* CC(O)O* dissociation into CO₂* and C* on Ir(100): harmonic transition-state theory on rev-vdW-DF2 (remark: this method missed its lab check on barriers) log10 of the forward rate constant in s⁻¹ at 200 °C 7.7, log10 of the forward rate constant in s⁻¹ at 300 °C 8.8, log10 of the forward rate constant in s⁻¹ at 400 °C 9.6, base-10 logarithm of the per-site reverse rate constant in s⁻¹ at 300 °C and unit coverages 4.7
* reaction Rh(MeCp)(chd)* + H* → Rh(chd)* + MeCpH* on Rh(211) precovered with 11.2 H per nm², 1.78 nm² cell, MeCpH: 1-methylcyclopentadiene, chd: 1,3-cyclohexadiene: harmonic transition-state theory on optB88-vdW//rev-vdW-DF2 (remark: the same calculation in rev-vdW-DF2 missed its lab check on clean surfaces' barriers; an adsorbate's ring lies on the surface, and has nearly left its metal; the barrier may be too low, as DFT didn't follow the whole path; only an estimate, as no saddle converged; may be too fast, as any rise to the separated fragments isn't counted) log10(k_f/s⁻¹) at 200 °C, per site at unit coverages 2.1, log10(k_f/s⁻¹) at 300 °C, per site at unit coverages 4.1, log10(k_f/s⁻¹) at 400 °C, per site at unit coverages 5.6